Relaxed structures from a DFT study of interstitial C near the interface of Al2O3 on 4H-SiC(0001)

They can include metastable forms and reference structures, such as a clean host or a free molecule. Learned potentials proposed many of the starting structures, and made any amorphous part.

A periodic cell (Al50C76H4O81Si75), relaxed in r2SCAN:
286
Lattice="11.0974 0 0 -0.4268 11.0892 0 0.2194 0.2714 24.2736" pbc="T T T"
C 8.188 0.779 0.113
C 4.282 4.374 0.103
C 5.608 9.611 0.106
C 10.333 3.061 0.224
C 7.319 3.721 0.205
C 6.51 6.628 0.152
C 3.442 7.476 0.192
C 0.462 8.173 0.218
C 8.729 8.898 0.179
C 2.583 10.46 0.2
C 0.071 0.076 0.281
C 5.181 1.484 0.3
C 2.216 2.314 0.369
C 1.306 5.21 0.379
C 9.473 5.955 0.423
Si 4.749 6.115 0.625
Si 6.957 8.389 0.654
Si 6.494 0.239 0.78
Si 8.612 2.502 0.789
Si 5.61 3.237 0.821
Si 3.912 9.208 0.762
Si 9.016 10.665 0.836
Si 0.465 1.822 0.889
Si 7.738 5.427 0.878
Si 1.732 6.987 0.868
Si 0.887 9.875 0.876
Si 3.494 1.043 0.959
Si 2.653 4.032 0.999
Si 9.93 7.675 0.98
Si 10.718 4.718 1.056
C 4.759 6.123 2.508
C 6.997 8.44 2.558
C 3.875 9.249 2.609
C 6.477 0.274 2.712
C 8.602 2.505 2.725
C 5.603 3.241 2.739
C 9.037 10.651 2.743
C 3.473 1.039 2.814
C 0.498 1.792 2.784
C 7.737 5.455 2.776
C 1.777 6.955 2.779
C 9.895 7.689 2.837
Si 5.24 7.919 2.836
C 0.938 9.898 2.775
C 2.638 4.032 2.852
C 10.726 4.727 2.887
Si 6.016 4.978 3.348
Si 7.322 10.136 3.344
Si 1.758 0.533 3.415
Si 9.873 1.288 3.391
Si 6.892 2.006 3.358
Si 3.907 2.774 3.429
Si 8.999 4.22 3.43
Si 3.111 5.804 3.432
Si 8.163 7.191 3.377
Si 2.257 8.657 3.423
Si 10.317 9.425 3.411
Si 4.347 10.884 3.382
Si 0.928 3.503 3.462
Si 0.08 6.465 3.46
C 4.622 7.753 4.424
C 1.742 0.537 5.312
C 9.851 1.282 5.297
C 6.862 2.009 5.275
C 3.886 2.748 5.321
C 0.891 3.488 5.342
C 8.983 4.233 5.321
C 5.977 5.004 5.284
C 3.016 5.692 5.345
C 0.043 6.458 5.342
C 8.127 7.204 5.289
C 2.153 8.684 5.336
C 10.279 9.424 5.307
C 7.287 10.131 5.267
C 4.302 10.852 5.302
C 5.128 7.938 5.679
Si 6.436 0.276 5.914
Si 3.452 1.022 5.933
Si 0.461 1.764 5.943
Si 8.561 2.505 5.93
Si 5.591 3.253 5.922
Si 7.699 5.477 5.924
Si 9.85 7.698 5.932
Si 8.993 10.646 5.921
Si 2.594 3.972 5.96
Si 10.702 4.727 5.951
Si 1.75 6.946 5.963
Si 6.91 8.442 6.007
Si 0.878 9.909 5.952
Si 4.674 6.135 6.065
Si 3.789 9.197 6.075
C 6.431 0.279 7.809
C 3.448 1.031 7.826
C 0.464 1.764 7.831
C 8.557 2.508 7.822
C 5.596 3.255 7.819
C 2.602 3.981 7.85
C 10.705 4.726 7.836
C 7.718 5.479 7.815
C 9.851 7.698 7.817
C 0.889 9.901 7.843
C 8.989 10.648 7.814
C 4.731 6.179 7.922
C 1.751 6.941 7.852
C 6.88 8.431 7.882
C 3.85 9.192 7.933
Si 5.163 1.525 8.441
Si 10.269 2.992 8.448
Si 8.126 0.779 8.451
Si 2.173 2.262 8.469
Si 7.297 3.766 8.467
Si 4.309 4.456 8.501
Si 1.318 5.211 8.478
Si 9.426 5.977 8.456
Si 6.455 6.693 8.507
Si 3.445 7.437 8.518
Si 0.461 8.169 8.472
Si 8.578 8.927 8.485
Si 5.587 9.659 8.511
Si 2.575 10.424 8.517
Si 10.701 11.126 8.454
C 5.161 1.539 10.318
C 10.256 2.981 10.331
C 9.443 5.995 10.33
C 10.708 11.112 10.339
C 8.104 0.774 10.35
C 2.18 2.269 10.38
C 7.306 3.788 10.386
C 4.311 4.465 10.386
C 1.318 5.197 10.383
C 6.457 6.691 10.391
C 3.442 7.432 10.407
C 0.471 8.156 10.369
C 8.57 8.933 10.358
C 5.575 9.647 10.412
C 2.585 10.425 10.411
Si 0.456 1.755 10.924
Si 8.539 2.497 10.913
Si 8.983 10.654 10.938
Si 6.393 0.29 11.008
Si 3.471 1.063 10.991
Si 5.609 3.252 10.956
Si 2.603 3.99 10.981
Si 10.68 4.721 10.956
Si 4.751 6.202 10.993
Si 1.734 6.909 11
Si 9.849 7.713 10.99
Si 6.867 8.415 11.038
Si 3.861 9.16 11.001
Si 0.883 9.878 10.983
Si 7.781 5.526 11.062
H 0.483 1.71 12.398
O 10.586 4.672 12.539
H 4.718 6.17 12.485
O 6.171 0.351 12.638
O 8.416 2.446 12.573
O 5.597 3.189 12.625
O 9.746 7.885 12.644
O 6.907 8.275 12.636
O 0.861 9.678 12.627
O 9.061 10.743 12.57
O 3.621 1.158 12.665
O 2.747 4.009 12.661
O 8.019 5.676 12.695
O 1.81 6.863 12.664
O 3.739 9.254 12.653
Al 4.239 10.838 13.506
Al 3.986 2.9 13.595
Al 8.124 7.431 13.586
Al 9.335 4.145 13.663
Al 1.996 8.492 13.705
Al 10.175 9.444 13.715
Al 9.564 1.067 13.765
Al 6.898 2.371 13.772
Al 2.544 5.443 13.943
O 10.312 2.65 14.135
O 10.495 11.146 14.415
O 7.96 1.041 14.619
O 7.73 3.779 14.613
O 8.702 8.922 14.633
O 2.704 10.174 14.622
O 5.127 1.949 14.657
O 3.929 4.412 14.741
O 2.878 7.107 14.742
O 0.462 8.744 14.798
O 2.042 1.741 14.869
Al 1.107 11.113 14.88
Al 0.695 2.847 15.048
O 1.255 4.589 14.969
O 9.753 5.264 15.052
O 5.153 10.461 15.147
O 7.608 6.835 15.251
Al 7.927 5.153 15.744
Al 6.684 11.187 15.783
Al 0.125 5.526 15.985
Al 3.827 9.627 16.082
Al 8.139 8.397 16.231
Al 4.741 1.395 16.271
Al 4.443 4.421 16.424
Al 2.849 7.182 16.5
O 10.95 2.421 16.621
Al 0.375 8.628 16.62
O 0.593 10.71 16.612
O 0.987 6.903 16.657
O 6.234 4.407 16.763
O 4.537 8.012 16.824
O 6.402 1.39 16.902
O 2.322 8.903 16.869
O 7.368 10.024 16.898
O 3.476 11.135 17.043
O 4.058 2.802 17.142
O 9.698 8.457 17.159
O 8.889 5.092 17.321
O 3.259 5.555 17.273
Al 0.225 0.977 17.549
O 0.336 4.724 17.637
Al 6.845 2.962 17.688
Al 10.027 3.595 17.743
O 7.29 7.458 17.719
Al 1.912 10.474 17.863
O 8.523 2.645 18.076
Al 5.628 7.787 18.209
O 1.838 1.143 18.36
Al 1.869 5.197 18.403
Al 8.665 6.517 18.358
O 9.64 11.246 18.509
Al 3.276 2.148 18.581
O 0.584 9.083 18.587
Al 7.119 10.325 18.677
O 5.535 9.502 18.867
Al 9.905 9.118 18.977
O 10.625 2.634 19.215
O 2.375 3.589 19.198
Al 9.145 1.48 19.387
O 6.168 3.468 19.352
O 9.846 7.265 19.43
O 2.654 10.064 19.389
O 7.368 0.825 19.549
O 4.605 1.207 19.452
O 5.362 6.46 19.506
O 8.178 9.298 19.591
Al 4.296 10.49 19.642
O 1.683 6.452 19.68
O 8.148 5.533 19.758
Al 1.773 8.417 19.803
Al 6.488 5.125 19.924
Al 1.004 2.855 20.089
Al 5.923 2.048 20.441
O 3.41 8.155 20.517
O 10.221 9.772 20.847
Al 9.448 6.29 20.915
O 1.506 1.382 21.005
Al 4.414 6.904 21.047
O 9.621 1.2 21.191
O 0.679 4.182 21.183
Al 1.513 5.806 21.423
Al 8.574 9.203 21.373
O 4.537 10.34 21.404
Al 11.154 0.289 21.476
O 1.364 9.033 21.499
O 4.405 2.548 21.576
O 3.419 5.47 21.575
O 11.031 6.816 21.747
O 8.315 7.422 21.701
O 7.197 2.339 21.789
O 6.465 5.148 21.758
O 5.738 7.884 21.82
O 7.322 10.364 21.944
O 9.255 4.689 22.013
Al 3.033 9.342 21.969
Al 2.957 1.448 22.091
Al 8.274 0.956 22.37
Al 5.794 9.61 22.419
Al 7.66 3.957 22.51
Al 6.909 6.788 22.51
Al 3.917 4.041 22.577
Al 0.058 8.459 22.564
Al 10.852 4.197 22.735
O 3.481 8.004 23.034
O 2.718 10.96 22.958
O 0.405 0.413 23.13
O 9.474 9.174 23.056
O 2.583 2.805 23.163
O 1.247 5.246 23.221
H 5.367 1.75 23.479
H 9.744 6.272 23.609

A periodic cell (Al50C76H4O81Si75), relaxed in r2SCAN:
286
Lattice="11.0974 0 0 -0.4268 11.0892 0 0.2194 0.2714 24.2736" pbc="T T T"
C 8.15 0.764 0.118
C 4.247 4.362 0.103
C 5.56 9.594 0.147
C 10.298 3.05 0.214
C 7.287 3.711 0.205
C 6.462 6.613 0.183
C 3.404 7.469 0.224
C 0.405 8.172 0.208
C 8.65 8.878 0.245
C 2.547 10.441 0.238
C 0.022 0.056 0.288
C 5.147 1.466 0.294
C 2.177 2.295 0.348
C 1.267 5.202 0.367
C 9.433 5.947 0.423
Si 4.705 6.102 0.661
Si 6.459 0.223 0.793
Si 8.579 2.489 0.786
Si 5.577 3.219 0.812
Si 6.863 8.36 0.754
Si 3.881 9.188 0.833
Si 0.426 1.806 0.874
Si 7.702 5.417 0.89
Si 1.68 6.985 0.853
Si 0.84 9.864 0.876
Si 8.966 10.646 0.854
Si 3.457 1.034 0.953
Si 2.611 4.01 0.972
Si 10.68 4.71 1.046
Si 9.879 7.666 0.992
C 4.687 6.088 2.54
C 6.447 0.259 2.722
C 8.578 2.494 2.723
C 5.578 3.213 2.724
C 6.838 8.39 2.679
C 3.841 9.212 2.7
C 3.436 1.035 2.799
C 0.458 1.774 2.771
C 2.585 3.985 2.82
C 7.707 5.443 2.785
C 1.73 6.95 2.768
C 0.883 9.899 2.774
C 8.982 10.628 2.757
C 10.696 4.72 2.878
C 9.835 7.679 2.852
Si 5.044 7.825 3.097
Si 5.995 4.939 3.348
Si 1.728 0.536 3.408
Si 9.84 1.27 3.39
Si 6.874 1.988 3.356
Si 3.885 2.763 3.415
Si 0.885 3.483 3.448
Si 8.977 4.212 3.429
Si 3.027 5.723 3.371
Si 8.094 7.183 3.42
Si 2.181 8.677 3.403
Si 10.271 9.414 3.418
Si 7.271 10.105 3.379
Si 4.314 10.9 3.388
Si 0.037 6.461 3.457
C 4.988 7.438 4.818
C 1.74 0.556 5.304
C 9.865 1.291 5.297
C 6.899 1.982 5.27
C 3.884 2.795 5.305
C 0.897 3.494 5.328
C 9.015 4.233 5.319
C 6.068 4.84 5.265
C 3.026 5.694 5.281
C 0.069 6.471 5.337
C 8.127 7.198 5.335
C 2.21 8.715 5.309
C 10.291 9.425 5.312
C 7.322 10.155 5.297
C 4.289 11.042 5.28
C 5.279 8.443 5.667
Si 6.457 0.295 5.917
Si 3.431 1.107 5.926
Si 0.467 1.777 5.94
Si 8.581 2.51 5.928
Si 5.624 3.183 5.92
Si 2.598 3.994 5.932
Si 10.724 4.737 5.945
Si 7.726 5.45 5.931
Si 4.783 5.99 5.874
Si 1.798 6.971 5.935
Si 9.87 7.696 5.944
Si 0.898 9.921 5.938
Si 9.025 10.665 5.934
Si 3.817 9.42 5.998
Si 7.016 8.493 6.125
C 6.453 0.294 7.811
C 3.46 1.061 7.819
C 0.487 1.785 7.827
C 8.581 2.517 7.821
C 5.62 3.255 7.811
C 2.625 4.011 7.821
C 10.73 4.74 7.83
C 7.749 5.479 7.816
C 4.786 6.23 7.769
C 1.783 6.958 7.822
C 9.887 7.709 7.827
C 0.914 9.916 7.83
C 9.024 10.663 7.827
C 3.882 9.226 7.878
C 6.953 8.457 7.96
Si 5.179 1.538 8.441
Si 10.292 3.008 8.446
Si 4.344 4.497 8.436
Si 3.489 7.463 8.434
Si 8.151 0.791 8.454
Si 2.196 2.292 8.46
Si 7.321 3.771 8.462
Si 1.345 5.234 8.459
Si 9.455 5.988 8.458
Si 6.49 6.706 8.481
Si 0.497 8.182 8.462
Si 8.64 8.946 8.525
Si 5.617 9.677 8.511
Si 2.599 10.443 8.497
Si 10.733 11.147 8.455
C 5.183 1.555 10.314
C 10.28 2.996 10.33
C 4.341 4.499 10.333
C 9.47 6.009 10.332
C 3.48 7.451 10.345
C 10.74 11.132 10.34
C 8.13 0.786 10.353
C 2.207 2.295 10.369
C 7.331 3.799 10.378
C 1.343 5.218 10.364
C 6.481 6.702 10.368
C 0.504 8.172 10.36
C 8.615 8.951 10.386
C 5.601 9.666 10.409
C 2.613 10.441 10.392
Si 0.487 1.777 10.922
Si 8.563 2.51 10.911
Si 5.63 3.275 10.932
Si 9.015 10.672 10.945
Si 6.416 0.308 11.008
Si 3.494 1.081 10.981
Si 2.636 4.017 10.952
Si 10.707 4.736 10.953
Si 4.776 6.225 10.959
Si 1.774 6.929 10.969
Si 9.886 7.723 11.001
Si 6.895 8.426 11.028
Si 3.887 9.174 10.978
Si 0.913 9.894 10.977
Si 7.802 5.538 11.051
H 0.52 1.734 12.397
O 10.609 4.679 12.537
H 4.726 6.194 12.45
O 6.188 0.373 12.639
O 8.434 2.458 12.571
O 5.611 3.211 12.604
O 2.784 4.034 12.633
O 1.852 6.882 12.633
O 6.924 8.273 12.625
O 3.758 9.263 12.631
O 0.883 9.692 12.621
O 9.08 10.758 12.576
O 3.636 1.171 12.657
O 8.034 5.684 12.686
O 9.774 7.885 12.656
Al 4.25 10.842 13.495
Al 4.018 2.923 13.573
Al 8.137 7.429 13.582
Al 9.35 4.144 13.655
Al 2.007 8.498 13.693
Al 10.176 9.45 13.719
Al 9.573 1.071 13.777
Al 6.907 2.37 13.761
Al 2.554 5.445 13.932
O 10.326 2.651 14.136
O 10.494 11.145 14.429
O 7.967 1.044 14.622
O 5.141 1.966 14.647
O 7.737 3.78 14.602
O 8.701 8.923 14.632
O 2.713 10.161 14.613
O 3.936 4.417 14.734
O 2.872 7.105 14.739
O 0.471 8.762 14.795
O 2.043 1.717 14.887
Al 1.107 11.091 14.888
O 1.265 4.58 14.961
O 9.759 5.263 15.046
Al 0.706 2.833 15.057
O 5.152 10.471 15.143
O 7.614 6.832 15.248
Al 7.933 5.147 15.733
Al 6.685 11.192 15.787
Al 0.131 5.516 15.979
Al 3.825 9.626 16.077
Al 8.137 8.394 16.23
Al 4.735 1.395 16.254
Al 4.439 4.418 16.422
Al 2.839 7.178 16.497
O 10.947 2.404 16.625
O 0.977 6.903 16.647
Al 0.368 8.629 16.621
O 0.586 10.697 16.623
O 6.229 4.402 16.761
O 4.532 8.009 16.82
O 6.393 1.39 16.898
O 2.316 8.899 16.87
O 7.359 10.021 16.903
O 3.467 11.135 17.031
O 4.05 2.797 17.136
O 9.693 8.463 17.156
O 8.882 5.072 17.313
O 3.25 5.55 17.273
Al 0.222 0.964 17.563
O 0.336 4.712 17.63
Al 6.84 2.958 17.689
Al 10.025 3.58 17.742
O 7.281 7.45 17.719
Al 1.913 10.469 17.862
O 8.518 2.632 18.08
Al 5.617 7.777 18.209
O 1.837 1.132 18.369
Al 1.865 5.183 18.408
Al 8.637 6.483 18.356
O 9.647 11.23 18.538
Al 3.276 2.137 18.578
O 0.567 9.069 18.607
Al 7.106 10.314 18.684
O 5.526 9.486 18.88
Al 9.887 9.079 18.98
O 10.62 2.618 19.217
O 2.37 3.574 19.204
Al 9.134 1.467 19.392
O 6.148 3.454 19.351
O 9.816 7.239 19.42
O 2.652 10.042 19.381
O 7.356 0.815 19.548
O 4.597 1.187 19.454
O 5.347 6.451 19.508
O 8.172 9.298 19.605
O 1.669 6.444 19.679
Al 4.287 10.469 19.663
O 8.125 5.501 19.753
Al 1.765 8.41 19.813
Al 6.463 5.11 19.932
Al 0.999 2.836 20.095
Al 5.912 2.033 20.439
O 3.393 8.144 20.54
Al 9.418 6.272 20.914
O 10.195 9.705 20.931
O 1.484 1.356 21.019
Al 4.4 6.889 21.05
O 9.596 1.171 21.193
O 0.656 4.173 21.174
Al 1.48 5.806 21.422
Al 8.511 9.178 21.398
O 4.505 10.33 21.426
Al 11.127 0.264 21.48
O 1.35 9.027 21.505
O 4.389 2.532 21.576
O 3.395 5.461 21.576
O 10.995 6.819 21.738
O 8.269 7.391 21.689
O 7.18 2.327 21.789
O 6.436 5.135 21.765
O 5.712 7.872 21.838
O 9.229 4.674 22.009
Al 3.008 9.325 21.998
O 7.265 10.354 21.953
Al 2.951 1.421 22.095
Al 8.244 0.936 22.377
Al 7.636 3.944 22.513
Al 6.875 6.774 22.538
Al -0.018 8.494 22.532
Al 5.749 9.591 22.461
Al 3.894 4.03 22.571
Al 10.824 4.184 22.725
O 2.699 10.941 22.988
O 0.348 0.339 23.136
O 2.551 2.79 23.143
O 3.474 8.01 23.068
O 9.358 9.127 23.106
O 1.21 5.238 23.211
H 5.345 1.719 23.474
H 9.708 6.272 23.61

A periodic cell (Al50C76H4O81Si75, charge +1, net moment 1 μB), relaxed in r2SCAN:
286
Lattice="11.0974 0 0 -0.4268 11.0892 0 0.2194 0.2714 24.2736" pbc="T T T"
C 8.165 0.763 0.115
C 4.26 4.362 0.104
C 5.574 9.592 0.144
C 10.312 3.047 0.213
C 7.3 3.71 0.201
C 6.474 6.614 0.178
C 3.415 7.466 0.221
C 0.423 8.17 0.202
C 8.673 8.88 0.229
C 2.567 10.438 0.245
C 0.043 0.055 0.283
C 5.16 1.466 0.294
C 2.194 2.29 0.35
C 1.28 5.197 0.365
C 9.447 5.946 0.42
Si 4.714 6.103 0.647
Si 6.893 8.366 0.721
Si 6.474 0.224 0.783
Si 8.593 2.489 0.779
Si 5.591 3.22 0.804
Si 1.692 6.981 0.846
Si 3.9 9.175 0.832
Si 8.987 10.649 0.84
Si 0.442 1.804 0.87
Si 7.716 5.417 0.878
Si 0.859 9.86 0.871
Si 3.474 1.03 0.956
Si 2.624 4.006 0.966
Si 10.692 4.706 1.041
Si 9.9 7.665 0.979
C 4.696 6.1 2.542
C 6.459 0.261 2.719
C 8.588 2.496 2.72
C 5.587 3.218 2.723
C 6.901 8.407 2.651
C 3.883 9.167 2.719
C 9.012 10.636 2.747
C 3.46 1.016 2.808
C 0.477 1.771 2.769
C 2.599 3.976 2.82
C 7.715 5.448 2.78
C 1.741 6.942 2.768
C 9.862 7.681 2.842
C 0.911 9.892 2.774
C 10.705 4.717 2.876
Si 5.157 7.817 3.036
Si 6 4.944 3.333
Si 1.744 0.53 3.408
Si 9.857 1.278 3.385
Si 6.883 1.995 3.35
Si 3.898 2.751 3.413
Si 0.893 3.479 3.445
Si 8.983 4.214 3.424
Si 3.026 5.711 3.362
Si 8.133 7.185 3.399
Si 2.197 8.664 3.404
Si 10.293 9.416 3.411
Si 7.306 10.13 3.357
Si 4.336 10.873 3.391
Si 0.048 6.456 3.453
C 5.07 7.487 4.801
C 1.749 0.548 5.306
C 9.871 1.308 5.292
C 6.885 2.014 5.268
C 3.887 2.773 5.306
C 0.89 3.493 5.327
C 8.996 4.248 5.315
C 6.023 4.925 5.259
C 2.995 5.687 5.281
C 0.057 6.468 5.335
C 8.136 7.221 5.314
C 2.209 8.688 5.321
C 10.299 9.432 5.308
C 7.344 10.202 5.276
C 4.315 10.956 5.296
C 5.289 8.419 5.695
Si 6.464 0.315 5.925
Si 3.443 1.073 5.934
Si 0.472 1.778 5.943
Si 8.577 2.524 5.929
Si 5.608 3.22 5.918
Si 2.585 3.975 5.938
Si 10.711 4.737 5.947
Si 7.715 5.481 5.928
Si 4.69 6.01 5.92
Si 9.876 7.705 5.941
Si 0.898 9.918 5.946
Si 9.044 10.688 5.93
Si 1.766 6.958 5.951
Si 7.073 8.552 6.077
Si 3.774 9.367 6.089
C 6.447 0.305 7.811
C 3.457 1.059 7.822
C 0.482 1.787 7.827
C 8.572 2.527 7.818
C 5.609 3.274 7.806
C 2.614 4.012 7.822
C 10.717 4.744 7.829
C 7.733 5.494 7.808
C 4.754 6.25 7.786
C 1.765 6.959 7.833
C 9.873 7.716 7.82
C 0.907 9.918 7.835
C 9.016 10.672 7.82
C 6.923 8.467 7.916
C 3.858 9.229 7.931
Si 5.173 1.55 8.445
Si 10.283 3.012 8.449
Si 4.326 4.501 8.45
Si 8.146 0.802 8.457
Si 2.189 2.292 8.466
Si 7.312 3.783 8.464
Si 1.329 5.233 8.469
Si 9.443 5.995 8.458
Si 6.475 6.718 8.475
Si 3.457 7.467 8.477
Si 0.481 8.187 8.472
Si 8.624 8.954 8.512
Si 5.605 9.692 8.52
Si 2.579 10.454 8.528
Si 10.725 11.151 8.461
C 5.174 1.564 10.313
C 10.271 3 10.328
C 4.329 4.506 10.338
C 9.457 6.014 10.326
C 10.729 11.135 10.342
C 8.121 0.795 10.351
C 2.199 2.299 10.37
C 7.32 3.809 10.375
C 1.33 5.221 10.37
C 6.466 6.716 10.356
C 3.462 7.455 10.37
C 0.489 8.177 10.364
C 8.595 8.957 10.37
C 5.591 9.675 10.407
C 2.598 10.45 10.411
Si 0.477 1.782 10.925
Si 8.554 2.519 10.915
Si 5.621 3.282 10.94
Si 9.002 10.679 10.946
Si 6.409 0.317 11.01
Si 3.485 1.089 10.992
Si 2.624 4.022 10.962
Si 10.691 4.74 10.955
Si 7.788 5.549 11.049
Si 4.767 6.232 10.97
Si 1.754 6.931 10.986
Si 9.869 7.728 10.998
Si 6.881 8.436 11.028
Si 3.877 9.182 10.991
Si 0.899 9.897 10.99
H 0.514 1.74 12.398
O 10.587 4.685 12.537
H 4.736 6.196 12.459
O 6.183 0.379 12.637
O 8.426 2.467 12.57
O 5.603 3.216 12.607
O 2.776 4.037 12.638
O 1.833 6.883 12.645
O 9.758 7.893 12.647
O 6.911 8.287 12.622
O 3.763 9.271 12.638
O 0.873 9.686 12.628
O 9.072 10.76 12.574
O 3.631 1.178 12.661
O 8.007 5.706 12.678
Al 4.25 10.848 13.504
Al 4.007 2.921 13.586
Al 8.121 7.437 13.582
Al 9.352 4.134 13.669
Al 1.995 8.494 13.711
Al 10.178 9.444 13.727
Al 9.575 1.064 13.784
Al 6.904 2.375 13.766
Al 2.551 5.445 13.945
O 10.33 2.646 14.134
O 10.502 11.141 14.424
O 7.968 1.045 14.62
O 5.143 1.963 14.646
O 7.737 3.784 14.601
O 8.696 8.928 14.63
O 2.709 10.166 14.615
O 3.935 4.417 14.737
O 2.874 7.106 14.741
O 0.463 8.743 14.799
O 2.051 1.732 14.878
Al 1.113 11.109 14.892
O 1.262 4.584 14.964
Al 0.707 2.839 15.06
O 9.759 5.261 15.05
O 5.154 10.474 15.145
O 7.613 6.835 15.247
Al 7.93 5.151 15.738
Al 6.691 11.19 15.786
Al 0.13 5.52 15.986
Al 3.829 9.626 16.079
Al 8.141 8.394 16.231
Al 4.746 1.394 16.258
Al 4.447 4.419 16.424
Al 2.847 7.178 16.501
O 10.952 2.404 16.625
Al 0.375 8.624 16.625
O 0.594 10.704 16.621
O 0.986 6.899 16.658
O 6.239 4.404 16.76
O 4.538 8.012 16.819
O 6.404 1.39 16.899
O 2.32 8.9 16.867
O 7.367 10.021 16.903
O 3.474 11.137 17.034
O 4.062 2.797 17.135
O 9.699 8.459 17.155
O 8.887 5.072 17.317
O 3.26 5.55 17.273
Al 0.229 0.967 17.568
O 0.34 4.71 17.634
Al 6.851 2.959 17.685
Al 10.031 3.579 17.745
O 7.291 7.45 17.719
Al 1.918 10.47 17.862
O 8.527 2.629 18.084
Al 5.626 7.778 18.203
O 1.844 1.134 18.374
Al 1.873 5.184 18.404
Al 8.65 6.489 18.357
O 9.656 11.223 18.54
Al 3.287 2.138 18.576
O 0.576 9.073 18.603
Al 7.114 10.314 18.683
O 5.535 9.484 18.879
Al 9.895 9.087 18.974
O 10.633 2.609 19.216
O 2.383 3.576 19.201
O 6.163 3.453 19.349
Al 9.146 1.464 19.393
O 9.827 7.245 19.423
O 2.663 10.038 19.377
O 4.607 1.188 19.453
O 5.359 6.448 19.501
O 7.365 0.813 19.556
O 8.18 9.299 19.605
O 1.68 6.443 19.678
Al 4.296 10.472 19.652
O 8.138 5.508 19.757
Al 1.774 8.41 19.808
Al 6.478 5.109 19.924
Al 1.015 2.829 20.088
Al 5.93 2.028 20.431
O 3.4 8.138 20.543
Al 9.432 6.276 20.913
O 10.209 9.703 20.93
O 1.504 1.352 21.02
Al 4.412 6.881 21.033
O 9.614 1.167 21.197
O 0.673 4.165 21.174
Al 1.494 5.801 21.415
Al 8.525 9.179 21.392
O 4.514 10.33 21.419
Al 11.147 0.262 21.477
O 1.364 9.039 21.502
O 4.408 2.527 21.579
O 3.409 5.459 21.578
O 11.012 6.818 21.74
O 8.286 7.394 21.7
O 7.194 2.325 21.789
O 6.446 5.132 21.763
O 5.717 7.867 21.836
O 9.243 4.674 22.011
Al 3.024 9.322 21.989
O 7.279 10.349 21.958
Al 2.971 1.413 22.093
Al 8.256 0.935 22.368
Al 5.758 9.59 22.447
Al 7.65 3.943 22.503
Al 6.884 6.77 22.527
Al -0.002 8.497 22.517
Al 3.911 4.026 22.563
Al 10.838 4.177 22.718
O 2.732 10.935 23.003
O 0.387 0.34 23.134
O 2.575 2.78 23.15
O 3.483 8.015 23.073
O 9.383 9.139 23.1
O 1.224 5.231 23.211
H 5.352 1.723 23.474
H 9.725 6.268 23.606
